Calculated properties

the reaction CNH* → NH* + C* on Ni/Si-terminated NiSi(010) (axes b < a < c)
functional: r2SCAN+rVV10//rev-vdW-DF2
remark: not checked against measurements
reaction energy (each species adsorbed separately): -0.93 eV

elementary step CH3N(CH)CH2* + O* → CH3N(C)CH2* + OH* on Mo(110)
functional: optB88-vdW//rev-vdW-DF2
remark: not checked against measurements
reaction energy (each species adsorbed separately): 0.77 eV

a-TiO2 (4.1 OH/nm²), reaction [C2H5O]* + Hf(NMe2)4 → NMe2* + [C2H5O]Hf(NMe2)3 (Hf(NMe2)4 = tetrakis(dimethylamido)hafnium) at a full inhibitor layer of ethanol (bound by EtOH + OH* → C2H5O* + H2O; 4.1 per nm²), less one molecule per cell,, surface cell area 1.46 nm²
functional: optB88-vdW//r2SCAN+rVV10
remark: not checked against measurements; one patch of a glass that a learned potential made
reaction energy (from the separated reactants to the separated products): 0.02 eV

surface decomposition of CH3C(CH3)NCH* to CH3C(CH2)NCH* + H* on the Si termination of CoSi2(111)
functional: r2SCAN+rVV10//rev-vdW-DF2
remark: not checked against measurements
reaction energy (each species adsorbed separately): 0.15 eV